Simulation summary

[ωB97M-V/SMD//B3LYP-D4] the aqueous cleavage of the Si-Si bond of Si(SiH3)(OH)2-SiH3 (a cluster model of silicon) by F⁻, 4 further explicit waters, etchant at 1 mol/L, associative path (remark: this method missed its lab check; in ωB97M-V/SMD it lies below a neighboring minimum, so is no barrier from that side): Gibbs energy of the third transition state relative to the separated reactants (H transfer, 25 °C) = 18.4 kJ/mol
[r²SCAN-D4/SMD//B3LYP-D4] TiF₃-OSi(OH)₃ + HF₂⁻ reaction in water (Ti–O bond breaking, Ti silicate cluster model), plus 3 explicit H2O, etchant conc. 1 M, route beginning with attachment of the incoming group to the metal (remark: this method missed its lab check; in ωB97M-V/SMD it lies below a neighboring minimum, so is no barrier from that side; includes the metal's uptake of water; the metal may hold too few waters; forms with a further bridge, which can be much lower, were left out): Gibbs energy of the third transition state relative to the separated reactants (H transfer, 25 °C) = -99.9 kJ/mol
[DLPNO-CCSD(T)/CBS//B3LYP-D4 plus ωB97M-V/SMD solvation] aqueous-phase scission of the silicon–oxygen bond in Si(OH)₂F-OSiH₃ (a molecular model for SiO₂) by HF, associative pathway, 4 additional explicit waters, etchant concentration 1 mol/L (remark: this method missed its lab check; in ωB97M-V/SMD it lies below a neighboring minimum, so is no barrier from that side): Gibbs energy of the third transition state relative to the separated reactants (Si-O breaks, 25 °C) = 38.5 kJ/mol
[LC-ωPBE-D3(BJ)/SMD//B3LYP-D4] aqueous-phase Ge–O hydrolysis of Ge(OH)₃-OSiH₃, a cluster mimicking the oxide on SiGe, with H₃O⁺ as the acid, associative pathway, 4 additional explicit waters, etchant concentration 1 mol/L (remark: this method missed its lab check; in ωB97M-V/SMD it lies below a neighboring minimum, so is no barrier from that side; probably too high, as the hydronium must stay beside the bond): Gibbs energy of the third transition state relative to the separated reactants (H transfer, 25 °C) = 53.2 kJ/mol, Gibbs energy of the fourth transition state relative to the separated reactants (Ge-O breaks, 25 °C) = 57.9 kJ/mol